We ran r2SCAN with HSE06 band edges on ZrC on top of BAs(110) (remark: this method failed a lab check: a barrier's change between two contacts on one III–V crystal; this method failed a lab check: a barrier's change between two nitrides or other such compounds on Si or Ge) and found that its electron Schottky barrier is 1.59 eV and its hole Schottky barrier is 0.17 eV. We ran DFT (r2SCAN) on α-FeSi<sub>2</sub> on top of Si(001), with segregated Zr and found that its interfacial energy γ is 0.76 J/m2. We ran DFT (r2SCAN) on the interface between a-Sn<sub>0.8</sub>Hf<sub>0.2</sub>O<sub>2</sub> and 4H-SiC (remark: a learned potential made the glass) and found that its gate insulator density ρ<sub>ins</sub> is 6.686 g/cm^3 and its ion-clamped dielectric constant of the insulator is 3.989. We ran r2SCAN+rVV10 on monoclinic ZnSiO<sub>3</sub>(110) with a cubic Ac(111) overlayer and found that its shortest nearest-neighbor distance across the interface is 2.53 Å and its potential step due to the interface dipole is -1.88 eV. We ran r2SCAN+rVV10 with HSE06 band edges on a tetragonal Sr<sub>3</sub>SiO<sub>5</sub>(101)/hexagonal InGaO<sub>3</sub>(10-12) heterostructure and found that its barrier height for holes going from Sr<sub>3</sub>SiO<sub>5</sub> to InGaO<sub>3</sub> is 0.95 eV and its barrier height for electrons going from InGaO<sub>3</sub> to Sr<sub>3</sub>SiO<sub>5</sub> is 3.26 eV. We ran r2SCAN with HSE06 band edges on VSi<sub>2</sub> on top of 3C-SiC(001) (remark: this method failed its lab check) and found that its electron Schottky barrier is 0.22 eV and its hole Schottky barrier is 2.00 eV. When amorphous HfO2 on monolayer MoS2 is calculated with DFT (r2SCAN) (remark: a learned potential made the glass; this method failed its lab check), the gate insulator density ρ<sub>ins</sub> is 8.912 g/cm^3 and the ion-clamped dielectric constant of the insulator is 4.128. We ran r2SCAN+rVV10 on P6/mmm NbAu2(11-20) on Fm-3m PbS(100) (remark: this method failed a lab check: work of separation) and found that its work of separation is 1.74 J/m2. When a rhombohedral NaInS<sub>2</sub>(10-14)/rhombohedral TlBiS<sub>2</sub>(01-12) heterostructure is calculated with r2SCAN+rVV10 with HSE06 band edges, the barrier height for holes going from NaInS<sub>2</sub> to TlBiS<sub>2</sub> is -1.40 eV. We ran r2SCAN+rVV10 on orthorhombic FeSe<sub>2</sub>(001) with a rhombohedral CrBr<sub>3</sub>(0001) overlayer and found that its work of separation is 0.57 J/m2, its shortest nearest-neighbor distance across the interface is 3.44 Å and its potential step due to the interface dipole is 0.21 eV. We ran r2SCAN+rVV10 on tetragonal InGaAs<sub>2</sub>(100) [zincblende (110)] with a cubic LaB<sub>6</sub>(111) overlayer (remark: this method failed a lab check: work of separation) and found that its work of separation is 0.70 J/m2. When a-Al<sub>2</sub>O<sub>3</sub> with a crystalline Ti<sub>3</sub>AlC<sub>4</sub> metal gate is calculated with DFT (r2SCAN) (remark: a learned potential made the glass; this method failed its lab check), the EWF is 3.496 eV. We ran r2SCAN+rVV10 with HSE06 band edges on a hexagonal LiO(11-20)/trigonal Te(10-10) heterostructure and found that its barrier height for holes going from LiO to Te is -1.77 eV and its barrier height for electrons going from Te to LiO is 2.18 eV. We ran r2SCAN+rVV10 on Si(001) with a SiO<sub>2</sub> overlayer, model with a dimer (remark: an idealized interface; not checked against measurements) and found that its inverse interfacial capacitance density at fixed ionic positions is 5.6 m²/F and its interface contribution to EOT (frozen ions) is 1.9 Å. We ran r2SCAN+rVV10 with HSE06 band edges on cubic V<sub>3</sub>Sn(100)/hexagonal AlN(10-10) (remark: this method failed a lab check: a barrier's change between two metals on one substrate) and found that its electron Schottky barrier is 2.13 eV and its hole Schottky barrier is 3.52 eV. We ran r2SCAN with HSE06 band edges on a-SiO<sub>2</sub> with an AuPt metal gate (remark: a learned potential made the glass; doubtful) and found that its hole Schottky barrier is 4.198 eV. When VRh on top of AlGaN<sub>2</sub>(000-1) is calculated with DFT (r2SCAN), the interfacial energy γ is 0.22 J/m2. When Y on top of H-terminated diamond(111) is calculated with DFT (r2SCAN), the interfacial energy γ is 0.01 J/m2. We ran r2SCAN+rVV10 on hexagonal Ba<sub>4</sub>Ta<sub>2</sub>O<sub>9</sub>(10-12) with a tetragonal MgF<sub>2</sub>(110) overlayer and found that its work of separation is 0.76 J/m2, its shortest nearest-neighbor distance across the interface is 1.94 Å and its potential step due to the interface dipole is 1.16 eV. When YIn<sub>3</sub> on top of Ge(111) is calculated with DFT (r2SCAN), the interfacial energy γ is 0.32 J/m2. We ran r2SCAN+rVV10 on cubic NaCl(100) with an orthorhombic Sr<sub>3</sub>Sn<sub>2</sub>O<sub>7</sub>(100) overlayer and found that its work of separation is 0.87 J/m2, its shortest nearest-neighbor distance across the interface is 2.42 Å and its potential step due to the interface dipole is -1.25 eV. When P4/mmm SrNb4O6(001) on Im-3m Fe(100) is calculated with r2SCAN+rVV10, the work of separation is 2.46 J/m2, the shortest nearest-neighbor distance across the interface is 2.02 Å and the work function difference (SrNb<sub>4</sub>O<sub>6</sub> minus Fe) is -1.02 eV. We ran r2SCAN+rVV10 on hexagonal Ti<sub>2</sub>AlN(0001) with a cubic ErSb(100) overlayer and found that its work of separation is 2.58 J/m2, its shortest nearest-neighbor distance across the interface is 2.72 Å and its work function difference (ErSb minus Ti<sub>2</sub>AlN) is -0.72 eV. We ran HSE06 + SOC on In<sub>0.125</sub>Al<sub>0.5</sub>Ga<sub>0.375</sub>N/Al<sub>0.9375</sub>Ga<sub>0.0625</sub>N grown on GaN(0001) and found that its barrier height for electrons going from In<sub>0.125</sub>Al<sub>0.5</sub>Ga<sub>0.375</sub>N to Al<sub>0.9375</sub>Ga<sub>0.0625</sub>N is 1.065 eV, its calculated band gap E<sub>g</sub> of In<sub>0.125</sub>Al<sub>0.5</sub>Ga<sub>0.375</sub>N is 3.509 eV and its calculated band gap E<sub>g</sub> of Al<sub>0.9375</sub>Ga<sub>0.0625</sub>N is 4.930 eV.